Within r²SCAN, Nb$_{2}$Mo$_{2}$C$_{3}$ (C2/m) is found to have a mass density of 8.10 g/cm³, an energy above the convex hull of competing phases of 41 meV atom⁻¹, a cohesive energy of 7.10 eV atom⁻¹ and a Fermi-level density of states of 0.47 per eV per atom.
Within r²SCAN, Nb(BO$_{3}$)(TeO$_{3}$) (P3) is found to have a clamped-ion permittivity ε$_{∞}$ computed with the r2SCAN functional of 4.77.
Within r2SCAN+rVV10, dimorphite (tetraarsenic trisulfide) is found to have a formation energy per atom of -0.1 eV atom⁻¹.
C10H17 (P-1) was studied in r2SCAN+rVV10, where its formation energy per atom equals -0.1 eV atom⁻¹.
Within r2SCAN0, Rb$_{2}$Ge$_{4}$O$_{9}$ (P6$_{3}$/m) is found to have a clamped-ion dielectric permittivity ε(∞) of 2.82, a lowest optical phonon frequency ω$_{opt}$(Γ) of 56 cm^-1 and a highest Γ-point phonon frequency including LO–TO splitting of 1002 cm^-1.
Y2Ni2O7 (Fd-3m) was studied in HSEsol, where its calculated minimum vertical gap between the valence and conduction bands equals 1.93 eV, its mass density equals 5.96 g/cm³ and its energy above the convex hull of competing phases equals 102 meV atom⁻¹.
Within r2SCAN+rVV10, Co$_{2}$Si$_{3}$Se$_{3}$ (R-3) is found to have a magnetization M of 0.0 Bohr magnetons per atom.
Within vdW-DF-cx, RhTe (rhodium monotelluride) (P4/nmm) is found to have a formation energy per atom of -0.2 eV atom⁻¹.